{"compound": "Sc2Si4O11", "space_group": "C2", "method": "DFT (r2SCAN)", "net moment [μB/atom]": 0.00}
{"compound": "Lu2Sc4SiS5", "space_group": "Cmcm", "system": "(010) surface", "method": "DFT (r2SCAN)", "surface energy [J/m2]": 0.98}
{"compound": "PtCu3", "space_group": "Pm-3m", "system": "spin-orbit: if heavy", "method": "the Boltzmann equation for a metal (on r2SCAN's electron-phonon coupling, with PBEsol's spin-orbit correction)", "phonon-limited resistivity at 300 K [μΩ cm]": 4.15, "phonon-limited resistivity at 300 K along the best direction in r2SCAN, with any correction for spin-orbit coupling [μΩ cm]": 4.15, "ratio of the highest to the lowest resistivity by direction in r2SCAN, with any correction for spin-orbit coupling": 1.00, "mean free path of electrons at 300 K in r2SCAN, with any correction for spin-orbit coupling [nm]": 25.0, "Drude lifetime of the electrons at 300 K in r2SCAN, with any correction for spin-orbit coupling [fs]": 28.3, "resistivity at 300 K of a square wire 8 nm wide in r2SCAN, with any correction for spin-orbit coupling [μΩ cm]": 13.9, "lab value": "resistivity 2.7 μΩ cm (298 K, ordered, phonon part only)"}
{"compound": "InGeSiP", "space_group": "Pmc2_1, No. 26", "method": "r2SCAN+rVV10", "volume [Å³/atom]": 23.1}
{"compound": "Ca4PbTe5", "space_group": "R-3m", "system": "(10-17) surface", "method": "r2SCAN+rVV10", "surface energy [J/m2]": 0.49}
{"compound": "Zn(NO2)F3", "space_group": "P63/m", "system": "(10-10) surface", "method": "r2SCAN+rVV10", "ionization energy [eV]": 6.84}
{"compound": "AlGeSe", "space_group": "R-3m, No. 166", "method": "HSE06 with spin-orbit coupling", "calculated band gap [eV]": 1.29}
{"compound": "intermetallic La2YMg2", "space_group": "R-3m, No. 166", "system": "(10-11) face", "method": "DFT (r2SCAN)", "work function [eV]": 3.25}
{"compound": "ordered Ge0.5Si0.5O2", "space_group": "Cmmm, No. 65", "method": "hybrid DFT (HSE06)", "calculated least direct gap [eV]": 5.37, "calculated band gap with spin-orbit coupling [eV]": 5.37}
{"compound": "C40 NbSi2", "system": "gap: HSE06", "method": "Meep, on r2SCAN", "mask's difference in best focus between two pitches [nm]": 7.7, "contrast of the mask's dense lines [%]": 91.6}
{"compound": "Be4SeO7", "space_group": "F-43m, No. 216", "system": "temperature: 450", "method": "DFT (r2SCAN)", "lattice thermal conductivity along c at 450 K by the Boltzmann equation in r2SCAN [W/(m K)]": 27.47}
{"compound": "intermetallic Zr6Ti2Re", "space_group": "C2/m, No. 12", "system": "(31-2) face", "method": "DFT (r2SCAN)", "surface energy [J/m2]": 1.90}